Calculated properties

Within DD-r²SCAN, the carbon–phosphorus complex (C(i)–P(C)) in 4H-carborundum (C site with quasi-cubic stacking, spin magnetic moments of 0 μB in the +3 charge state and 1 μB in the +2 charge state, with the +3 state in a metastable atomic configuration) (remark: it has rearranged away from the named sites; the pair isn't bound at some charges) is found to have a generalised configuration coordinate offset ΔQ between the +3 and +2 charge states of 3.89 amu^½ Å and a largest single-atom relaxation between charge states +3 and +2 of 0.83 Å.

Within HISS, a tungsten interstitial defect (W(i)) in monoclinic hafnium dioxide (total magnetic moment 0 μB for q = +4 and 1 μB for q = +3) (remark: the spin is unsure; an unsure charge correction) is found to have a generalised configuration coordinate offset ΔQ between the +4 and +3 charge states of 2.32 amu^½ Å and a largest single-atom relaxation between charge states +4 and +3 of 0.13 Å.